DFT results

LDA predicts that β-lead(II) oxide (space group Pbcm, #57) (+0.5% (100) biaxial strain) has an energy relative to the unstrained cell of 0.321 meV/atom and a mean in-plane stress, positive in tension of 0.564 GPa.
r2SCAN gives Ga1 Li1 Pt1 Zr1 (space group F4̄3m, #216) (+4.5% equibiaxial strain in (001), other strain components zero) an energy relative to the unstrained cell of 53.57 meV/atom and a mean in-plane stress, positive in tension of 11.18 GPa.
PBEsol gives lithium oxide (Li₂O) (space group Fm3̄m, #225) (+3% strain applied along the [001] axis) an energy relative to the unstrained cell of 4.527 meV/atom and a uniaxial stress, positive in tension of 6.000 GPa.
r2SCAN gives rhombohedral LaGaO3 (space group R-3c) (+1.2% uniaxial strain along [1-100]) an energy relative to the unstrained cell of 1.258 meV/atom and a uniaxial stress, positive in tension of 2.848 GPa.
PBEsol predicts that beta-tin (-1.2% strain applied along the [100] axis) (remark: doubtful) has an energy relative to the unstrained cell of -0.901 meV/atom.
PET-MAD-S 1.6 (machine-learned potential) gives nickel monosilicide (NiSi) (space group Pmmn, #59) (+3% [010]/[100] shear strain) an energy relative to the unstrained cell of 3.186 meV/atom and a shear stress of 3.029 GPa.
r²SCAN+D4 predicts that Cl6 Sr1 Th1 (space group R3̄, #148) (+2.25% [112̄0]/[0001] shear strain) has an energy relative to the unstrained cell of 0.578 meV/atom and a shear stress of 0.257 GPa.
TM gives aluminum nitride (AlN) (space group F4̄3m, #216) (-2% strain applied along the [110] axis) an energy relative to the unstrained cell of 4.386 meV/atom and a uniaxial stress, positive in tension of -6.727 GPa.